{"formula": "an isolated pair of neutral Lu and Hg atoms", "case": "lowest electronic state found, classical scattering by the repulsive part of the potential, Hg striking Lu at rest, by laboratory energy", "xc": "scalar-relativistic r2SCAN", "remark": "not checked against measurements", "elastic stopping cross section at 215 eV [eV Å²]": 597, "elastic stopping cross section at 644 eV [eV Å²]": 1170, "elastic stopping cross section at 2146 eV [eV Å²]": 2340, "elastic stopping cross section at 6439 eV [eV Å²]": 4140}